Computed values

| compound | space group | system | method | remark | result |
|---|---|---|---|---|---|
| clean RuAl(110) | - | ordered monolayer of the alcohol C12H26O (R-OH → RO* + ½ H2, R = dodecyl), coverage 3.19 molecules nm⁻², 2 per surface cell | optB88-vdW on rev-vdW-DF2 geometries | not checked against measurements; r2SCAN+rVV10's magnetism here may be an artefact | grafting energy per molecule from the vapour onto the ungrafted surface (favourable when negative) -2.36 eV |
| amorphous Ga-Zn oxide (Ga:Zn = 1:2) | - | Zn atom (bonded to 4 O; 3.74 Å from the defect) at interstitial H (charge -1; as H on metal; nearest metals Zn at 1.7 Å, Zn at 1.8 Å, Zn at 1.9 Å, Zn at 2.6 Å and Zn at 3.3 Å) | r2SCAN | such values missed their lab check; a learned potential made the glass; usually not the lowest form at this charge; the sign means little, as η is near 1 | zinc-67 quadrupolar coupling C_Q -17.5 MHz; electric field gradient asymmetry parameter 0.92 |
| polar orthorhombic (Pca21) HfO2 with Y on 6.25% of the cation sites and Mo on 3.12% of the cation sites | - | stress-free, one quasi-random Hf29Y2MoO64 cell | HSE06 | not checked against measurements | calculated band gap (counting any defect levels) 3.4 eV |
| amorphous In-Ga-Zn oxide (In:Ga:Zn = 2:3:1) | - | Ga atom (bonded to 4 O; 2.98 Å from the defect) at an O vacancy holding one H (charge +1; as H on metal; the missing O was bonded to 1 In, 2 Ga and 1 Zn; nearest metals Ga at 2.0 Å, Zn at 2.1 Å, In at 2.3 Å, Ga at 2.4 Å and Ga at 3.4 Å) | HSE06 on r2SCAN geometries | such values missed their lab check; a learned potential made the glass; includes a lasting rearrangement of the glass | C_Q (e²qQ/h) of ⁷¹Ga -12.5 MHz |
| substitutional Ru on the Al sublattice at the Σ9 (221)/[1-10] STGB in CsCl-type NiAl | - | 1 solute atom per 0.74 nm² | r2SCAN | not checked against measurements; the cut leaves faces that lie above the crystal's plain ones | change in Griffith work of interfacial separation per solute atom (Rice-Wang, negative if embrittling), solute at the energetically preferred site on either fracture surface 0.18 eV; W_sep(segregated) − W_sep(clean), solute at the lowest-energy site on either fracture surface 0.04 J/m²; FS segregation energy of the solute from a substitutional site in bulk NiAl, minimum-energy site on either fracture surface (negative = bound) -0.79 eV |
| monoclinic hafnium dioxide | - | La_Hf-C_O, charge 0, at a 4-fold site of O, C1 symmetry, local vibrational mode: the 2nd highest of 2, an asymmetric Hf-C-Hf stretch | HSE06 at r2SCAN's lattice | its lab check passed, but had no case like this; may lie within the host's longitudinal optical band | harmonic frequency 831 cm^-1 |
| the gas-phase dissociative ionization e⁻ + PdCpF → PdCp⁺ + F + 2 e⁻ | - | - | CCSD(T)//ωB97X-D3(BJ) | not checked against measurements; a ground state's spin is unsure | thermodynamic threshold energy at 0 K 10.73 eV |
| otherwise H-passivated Ge(001)-2×1 surface | - | reaction F* + H* → HF(g) (recombinative desorption) at neighbouring atoms of two dimers in one row (Ge-F and Sn-H), 2.56 nm² supercell | rev-vdW-DF2//r2SCAN+rVV10 | r2SCAN+rVV10 missed its lab check on barriers | activation energy 1.30 eV; Ea,rev (from adsorbed products) 0.38 eV; overall energy barrier including desorption (largest rise from any state to a later one) 1.30 eV |
| cubic Y2O3 | Ia-3 | Hf on Y's site next to Zr on Y's site, charge +1, spin 1/2, on the Y site with 6 O at a mean 2.28 Å and the Y site with 6 O at a mean 2.28 Å, about C1 symmetry, nucleus: Zr with 6 O at 2.11 to 2.26 Å, part of the defect and with the most spin | r2SCAN on HSE06 geometries | - | net spin within the atom's Voronoi cell 0.295 electrons |
| zinc-blende gallium monoarsenide | F-43m | Ga_As-B_Ga, lowest-energy structure taken separately for each charge | HSE06 | the spin is unsure | relaxation volume of the defect with charge 0 -12.9 Å³; (dE_f/dε_∥)_min over orientations, (001) biaxial strain, tension positive, q = 0 29 meV/%; max. slope of formation energy vs. (001) biaxial tensile strain across orientational variants of the defect, charge 0 86 meV/%; strain derivative of the defect formation energy for uniaxial stress along [110] (tensile strain positive), charge state 0, minimum over defect orientations 12 meV/%; strain derivative of the defect formation energy for uniaxial stress along [110] (tensile strain positive), charge state 0, maximum over defect orientations 70 meV/% |
| Si dangling bond, Si_3 backbonds, near the SiO2/Si0.75Ge0.25(001) interface with Si0.75Ge0.25 pseudomorphic to Si | - | 0.8 Å into the Si0.75Ge0.25 from interface 2, total charge 0, reaction: Si-H + NH3 → Si-NH2 + H2 | r2SCAN+rVV10 | one path at one site in one model; not checked against measurements | initial-state energy EIS referenced to the isolated neutral passivated dangling bond and NH3(g) 0.31 eV; transition-state energy relative to the isolated neutral passivated site and gas-phase NH3 1.34 eV; energy of the final configuration relative to an isolated uncharged passivated centre and one NH3 molecule in vacuum 0.38 eV |
| wurtzite beryllium monoxide | P63mc | C_Be, net charge -4, off-centre C in the optimised geometry, akin to an interstitial with an adjacent vacancy | r2SCAN + T-matrix | not checked against measurements; the defect's scattering is probably a little low; a charged defect's resonance can depend on the cell's size | lowest frequency of resonant phonon scattering, identified from phase shifts, sharp or broad 5.8 THz |
| amorphous Ga2O3 | - | O atom (bonded to 3 Ga; 2.46 Å from the defect) at an O vacancy holding two H (charge 0; as two H on metals; the missing O was bonded to 3 Ga; nearest metals Ga at 1.6 Å, Ga at 2.0 Å, Ga at 2.1 Å, Ga at 3.0 Å and Ga at 3.6 Å) | LAK on r2SCAN geometries | such values missed their lab check; a learned potential made the glass | ¹⁷O quadrupolar coupling constant C_Q 5.26 MHz |
| GaAlAs2 (space group P-4m2) in which Te replaces 3.12% of the As atoms (6.8×10²⁰ cm⁻³) | - | ordered alloy, neutral dopants in a periodic supercell, undoped r2SCAN lattice parameters | r2SCAN | not checked against measurements; rough, as the carriers share unlike valleys | average linear lattice strain if the cell were allowed to relax 0.361 %; Δc/c upon cell relaxation 0.405 %; relative linear expansion perpendicular to c expected on cell optimization 0.339 %; dopant lattice expansion coefficient β = (Δa/a)/N 5.28 Å³; calculated strain-induced band-gap shift (dopant lattice strain only) -0.036 eV |
| aqueous conversion of [Hf(C6H4O2)(OH)(H2O)4]⁺ (pentagonal bipyramidal, singlet, ligand bound by 2 phenolic O) to [Hf(C6H4O2)(OH)(H2O)5]⁺ (dodecahedral, singlet, ligand bound by 2 phenolic O) | - | balanced by liquid water; ligand, in any protonation state: catecholate | PBE0-D3(BJ)/SMD//B3LYP-D4 with no outer waters | not checked against measurements | standard Gibbs free energy change at 25 °C 31.9 kJ/mol |
| diamond (Fd-3m) with In on 1.56% of the C sites (2.8×10²¹ cm⁻³) | - | periodic array of neutral dopants, at the undoped r2SCAN lattice, no spin-orbit coupling | r2SCAN | not checked against measurements | doping-induced shift of the lowest sublevel of the split Ec (minority spin, ↓) 0.022 eV; spectral weight carried by the lowest level split from the bottom of the conduction band, for minority spin 48 %; ΔE on doping, 2nd-lowest split CBM level (minority spin) 0.106 eV; host CBM character of the second-lowest CBM-derived minority-spin level 40 % |